Simulation summary

1. CdBe2Se3 (010) surface (Fdd2, no. 43), 17.4 Å thin film: PBEsol+D3 computed bandgap 2.3 eV
2. AcKSeTe (11-20) surface (R3m, no. 160), 7.0 Å thin film: HSE12 computed bandgap 2.5 eV
3. Ga3B2NP4 (R3m, no. 160): DFT-HSE06 computed bandgap 0.4 eV
4. MoTa3 (010) surface (Immm, no. 71), 6.9 Å thin film: DFT-PBEsol computed bandgap 0.0 eV
5. Ag2PdY3 (11-20) surface (P-3m1, no. 164), 5.0 Å thin film: HSEsol computed bandgap 0.0 eV
6. SnPd2Hf, (110) film, ~9 Å thick: HSEsol computed bandgap 0.0 eV
7. AgPt5Ca6 (010) surface (Cmmm, no. 65), 14.6 Å thin film: DFT-HSE06 computed bandgap 0.0 eV
8. BiAu (10-10) surface (P63/mmc, no. 194), 15.9 Å thin film: DFT-PBEsol computed bandgap 0.0 eV
9. Zn2AuLaGe (I4mm, no. 107): AM05 computed bandgap 0.0 eV
10. Au3Ba2 (R-3m, no. 166): DFT-HSE06 computed bandgap 0.0 eV
11. InAg3Au (11-20) surface (R3m, no. 160), 5.9 Å thin film: DFT (LDA) computed bandgap 0.0 eV
12. Ni3Mo (P63/mmc, no. 194): DFT-HSE06 computed bandgap 0.0 eV
13. AlInMg (100) surface (P4/nmm, no. 129), 7.7 Å thin film: DFT (LDA) computed bandgap 0.0 eV
14. ZrCoC (P-62m), (10-10) surface, 10.3 Å film: DFT-r2SCAN computed bandgap 0.0 eV
15. PtRu (110) surface (P4/mmm, no. 123), 11.4 Å thin film: vdW-DF-cx computed bandgap 0.0 eV
16. ordered Hf0.5Ti0.5Se2 (C2/m, no. 12): HSE12 computed bandgap 0.7 eV
17. Ag2NaAsO4 (100) surface (I-42m, no. 121), 7.4 Å thin film: DFT-PBEsol computed bandgap 0.5 eV
18. PdAuSn (I4mm), (110) surface, 10.0 Å film: HSE12s computed bandgap 0.0 eV
19. Sr2CuSO2 (Immm): DFT-r2SCAN computed bandgap 0.0 eV
20. ZrScN2 (11-20) surface (R-3m, no. 166), 9.6 Å thin film: HSE12s computed bandgap 0.0 eV
21. MoTi5 (001) surface (P-1, no. 2), 13.2 Å thin film: optPBE-vdW computed bandgap 0.0 eV
22. V3TiC2AsP (Cm, no. 8): PBEsol+DMFT computed bandgap 0.0 eV
23. Cd4NaAs3 (R-3m, no. 166): DFT-PBEsol computed bandgap 0.0 eV
24. PtAuB2 (F222): LAK computed bandgap 0.0 eV
25. CrMoCN (P3m1), (11-20) surface, 5.6 Å film: DFT-HSE06 computed bandgap 0.0 eV
26. Al4RhIr2Ti (11-20) surface (R-3m, no. 166), 10.7 Å thin film: DFT-r2SCAN (remark: not the ground state) computed bandgap 0.0 eV
27. Rh4Al (I4/m), (110) surface, 8.4 Å film: HISS computed bandgap 0.0 eV
28. SrRbSb (100) surface (P4/nmm, no. 129), 11.2 Å thin film: HSEsol computed bandgap 1.3 eV
29. zirconium germanate (ZrGeO4) (I41/a, no. 88): DFT-HSE06 computed bandgap 5.8 eV
30. CoIr8 (I4/mmm, no. 139): HISS computed bandgap 0.0 eV
31. AuCu2Pt2Ba (Cccm, no. 66): DFT (LDA) computed bandgap 0.0 eV
32. Al3Ga5P2Sb6 (Pm): v2-sregTM computed bandgap 0.0 eV